First-principles data

## InSr (space group P6_3/mmc)
r²SCAN+D3(BJ)-ATM results
remark: doubtful
density of states within about 0.2 eV of the Fermi level: 0.537 states/eV per atom

## W3Se2Te4 (space group P3m1)
DFT (PBEsol) results
mean electron mass: 0.43 m_e

## Ga2AgPd (space group P4/mmm)
HSE06 hybrid DFT results
bulk modulus: 103 GPa

## ramsdellite-type TiO2, -2.4% [001] uniaxial strain
HSE06 hybrid DFT results
calculated smallest direct gap: 4.277 eV
energy relative to the unstrained cell: 1.611 meV/atom
uniaxial stress, positive in tension: -1.950 GPa
experimental value: unstrained TiO2 (anatase, I41/amd): smallest direct gap = 3.5 eV

## Al2Cu2PtIrNi2 (space group P-4m2)
DFT (PBEsol) results
density of states within about 0.2 eV of the Fermi level: 0.582 states/eV per atom

## Ni2Co2RuSi10 (space group R3m)
AM05 results
density of states within about 0.4 eV of the Fermi level: 0.266 states/eV per atom

## TaGeSe2 (space group P6_3/mmc)
HSE06 hybrid DFT results
elastic constant C33: 191.4 GPa
elastic constant C44: 14.54 GPa
Poisson's ratio (Hill average): 0.290
longitudinal speed of sound in a polycrystal: 3.908 km/s
transverse speed of sound in a polycrystal: 2.125 km/s
elastic Debye temperature: 252.6 K

## AlNiIrMn (space group Pmmm)
r2SCAN meta-GGA results
remark: doubtful: it relaxed to a cell whose proportions differ from the given one's by over 8%
density of states within about 0.2 eV of the Fermi level: 0.307 states/eV per atom
mean Fermi velocity: 5.089 10⁵ m/s
spin polarisation near the Fermi level: 25.82 %
shear modulus (Hill average): 96.83 GPa
Young's modulus (Hill average): 249.8 GPa
largest spin moment on one atom: 3.801 μB

## Zr2Ta3CN4 (space group P3m1), at the lattice parameters of Ta3Nb2CN4
SG4 results
density of states within about 0.2 eV of the Fermi level: 0.466 states/eV per atom

## In5MnYb (space group P4/mmm)
MACE-MPA-0 (machine-learned potential) results
remark: without LO-TO splitting
top optical phonon: 151 cm-1

## PbSr2Sb2 (space group Cmc2_1)
DFT (PBEsol) results
bulk modulus: 32 GPa

## NiBa2N2 (space group I4/mmm)
r2SCAN meta-GGA results
lattice constant a: 4.098 Å
lattice constant c: 12.77 Å
density: 5.598 g/cm³
mean distance to the nearest neighbour: 2.159 Å